In the lab, MgAl2O4 (Fd-3m) shows a refractive index of 1.72 (cubic spinel, ceramic). When MgAl2O4 spinel in Fd-3m (gap: HSE06, wavelength: 589, thickness: 500) is calculated with an independent-particle absorption spectrum (r2SCAN, shifted to HSE06's gap), the computed optical absorption edge minus bandgap is 0.01 eV, the refractive index at 589 nm is 1.68 and the optical birefringence at 589 nm is 0.000. When Cu7TlP16 in P1 (gap: HSE06, wavelength: 589, thickness: 500) is calculated with an independent-particle absorption spectrum (r2SCAN, shifted to HSE06's gap), the computed optical absorption edge minus bandgap is 0.55 eV, the refractive index at 589 nm is 4.25 and the optical birefringence at 589 nm is 0.239. When La₃Al₅O₁₂ garnet (gap: HSE06, wavelength: 589, thickness: 500) is calculated with an independent-particle absorption spectrum (r2SCAN, shifted to HSE06's gap), the computed optical absorption edge minus bandgap is 0.71 eV, the refractive index at 589 nm is 1.86 and the optical birefringence at 589 nm is 0.000. As measured, B4C (R-3m) has a refractive index of 3.19 (at 18500 nm). When monoclinic tetraboron carbide in Cm, #8 (gap: HSE06, wavelength: 589, thickness: 500) is calculated with an independent-particle absorption spectrum (r2SCAN, shifted to HSE06's gap), the computed optical absorption edge minus bandgap is 0.69 eV, the refractive index at 589 nm is 2.66 and the optical birefringence at 589 nm is 0.056. We ran an independent-particle absorption spectrum (r2SCAN, shifted to HSE06's gap) on ZrCuSiAs-type LaZnAsO (gap: HSE06, wavelength: 589, thickness: 500) and found that its computed optical absorption edge minus bandgap is 1.20 eV, its refractive index at 589 nm is 3.28 and its optical birefringence at 589 nm is 0.288. When cubic ordered In₀.₇₅Ga₀.₂₅P in P-43m, #215 (gap: HSE06, wavelength: 589, thickness: 500) is calculated with an independent-particle absorption spectrum (r2SCAN, shifted to HSE06's gap), the computed optical absorption edge minus bandgap is 0.04 eV, the refractive index at 589 nm is 3.43 and the optical birefringence at 589 nm is 0.000. We ran an independent-particle absorption spectrum (r2SCAN+rVV10, shifted to HSE06's gap) on rhombohedral barium cyanate in R-3c, #167 (gap: HSE06, wavelength: 589, thickness: 500) and found that its computed optical absorption edge minus bandgap is 0.04 eV, its refractive index at 589 nm is 1.82 and its optical birefringence at 589 nm is 0.313. Experimentally, MnFe2O4 (Fd-3m) has a refractive index of 2.3 (jacobsite, at 589 nm). We ran an independent-particle absorption spectrum (r2SCAN+U, shifted to HSE06's gap) on spinel MnFe2O4 in Fd-3m (gap: HSE06, wavelength: 589, thickness: 500) and found that its computed optical absorption edge minus bandgap is 0.57 eV, its refractive index at 589 nm is 2.58 and its optical birefringence at 589 nm is 0.000. When Zn2SnO4 (Fd-3m) is measured, the refractive index is 2. We ran an independent-particle absorption spectrum (r2SCAN, shifted to HSE06's gap) on inverse spinel dizinc stannate in Imma, #74 (gap: HSE06, wavelength: 589, thickness: 500) and found that its computed optical absorption edge minus bandgap is 1.03 eV, its refractive index at 589 nm is 1.97 and its optical birefringence at 589 nm is 0.036. We ran an independent-particle absorption spectrum (r2SCAN, shifted to HSE06's gap) on BaSb2O6 in P-31m (gap: HSE06, wavelength: 589, thickness: 500) and found that its computed optical absorption edge minus bandgap is 0.50 eV, its refractive index at 589 nm is 1.80 and its optical birefringence at 589 nm is 0.031. When orthorhombic ScVO₃ in Ibca, #73 (gap: HSE06, wavelength: 589, thickness: 500) is calculated with an independent-particle absorption spectrum (r2SCAN+U, shifted to HSE06's gap), the computed optical absorption edge minus bandgap is 0.23 eV, the refractive index at 589 nm is 2.16 and the optical birefringence at 589 nm is 0.086. We ran an independent-particle absorption spectrum (r2SCAN, shifted to HSE06's gap) on monoclinic ordered Mg₀.₂₅Zn₀.₇₅O in Cm, #8 (gap: HSE06, wavelength: 589, thickness: 500) and found that its computed optical absorption edge minus bandgap is 0.03 eV, its refractive index at 589 nm is 1.90 and its optical birefringence at 589 nm is 0.011.